According to r2SCAN+U, orthorhombic La₂TiO₅ has a formation energy of -3.72 eV/atom. At the DFT-r2SCAN level, W₃O₅ (P3̄m1, trigonal) shows a formation energy of -1.87 eV/atom. At the DFT-r2SCAN level, Th3Co13B2 (P6/mmm) shows a formation energy of -0.15 eV/atom. At the DFT-r2SCAN level, Ta2Ir5Si (Cmc21) shows a formation energy of -0.68 eV/atom. At the DFT-r2SCAN level, Fe₄PS₃ (P4mm, tetragonal) shows a formation energy of -0.39 eV/atom. At the r2SCAN+U level, Cu₃O₂(O₂) (P1̄, triclinic) shows a formation energy of -0.59 eV/atom. At the DFT-r2SCAN level, Sc₂FeRh₄AlB₂ (P4/mbm, tetragonal) shows a formation energy of -0.90 eV/atom. At the r2SCAN+rVV10 level, MgPNS₂ (P2₁/c, monoclinic) shows a formation energy of -0.86 eV/atom.